amorphous Ga-Zn-O with Ga:Zn = 1:2, Zn atom (bonded to 4 O at 1.92 to 2.00 Å), defect-free quenched configuration #7 | LAK on r²SCAN geometries (remark: such values missed their lab check; a learned potential made the glass) | C_Q (e²qQ/h) of ⁶⁷Zn 27.6 MHz
amorphous Ga-Zn oxide (Ga:Zn = 1:1), Zn atom (with a share of the trapped electrons; neighbours O at 1.90, 2.03 and 2.11 Å; nearest metal Ga at 2.43 Å; 2.58 Å from the defect) at an O vacancy holding one H (charge -1; as H on metal; the missing O was bonded to 1 Ga and 3 Zn; nearest metals Zn at 1.7 Å, Zn at 1.9 Å, Ga at 2.2 Å, Zn at 2.6 Å and Ga at 3.2 Å) | DFT (r2SCAN) (remark: such values missed their lab check; a learned potential made the glass; metals trap two of the electrons) | C_Q (e²qQ/h) of ⁶⁷Zn 34.6 MHz | asymmetry parameter η of the electric field gradient tensor 0.61
amorphous Ga-Zn-O with Ga:Zn = 1:5, Zn atom (bonded to 4 O at 1.89 to 2.03 Å), defect-free quenched configuration #3 | r²SCAN with semicore states (remark: such values missed their lab check; a learned potential made the glass; the sign means little, as η is near 1) | C_Q (e²qQ/h) of ⁶⁷Zn 15.2 MHz
amorphous In-Zn-O with In:Zn = 1:2, Zn atom (bonded to 4 O at 1.89 to 2.09 Å), defect-free quenched configuration #7 | r²SCAN with semicore states (remark: such values missed their lab check; a learned potential made the glass) | C_Q (e²qQ/h) of ⁶⁷Zn -29.2 MHz